Calculated properties

r²SCAN predicts that the niobium germanide Nb2Ge in I4/mcm has a minimum Ge–Ge interatomic distance of 2.66 Å and a d_NN(Nb–Ge) of 2.68 Å.

r2SCAN+rVV10 gives Pb(PF6)F in P-1 a d_NN(P–F) of 1.60 Å and a d_NN(Pb–F) of 2.30 Å.

r²SCAN predicts that the Sc-Ti-Co compound Sc3TiCo8 in R3m has a minimum Co–Co interatomic distance of 2.40 Å, a d_NN(Sc–Co) of 2.79 Å and a d_NN(Ti–Co) of 2.80 Å.

r²SCAN gives the neodymium platinum germanide NdPtGe2 in Immm a minimum Ge–Ge interatomic distance of 2.44 Å, a d_NN(Pt–Ge) of 2.50 Å and a d_NN(Nd–Ge) of 3.06 Å.

r2SCAN+rVV10 predicts that La3Sb2P in Fddd has a d_NN(La–P) of 3.07 Å and a d_NN(La–Sb) of 3.19 Å.

r²SCAN gives Y3Rh2In3 in P-62m a d_NN(Y–Rh) of 2.92 Å and a d_NN(Rh–In) of 2.94 Å.

r2SCAN+U predicts that (NH4)2NaVF6 in C2/m has a d_NN(N–H) of 1.02 Å, a d_NN(H–F) of 1.71 Å, a d_NN(V–F) of 1.93 Å and a d_NN(Na–F) of 2.25 Å.

r2SCAN+U+rVV10 gives (NH4)2Cu2P6O18·8H2O in P-1 a d_NN(H–O) of 0.97 Å, a d_NN(N–H) of 1.02 Å, a d_NN(P–O) of 1.48 Å and a d_NN(Cu–O) of 1.92 Å.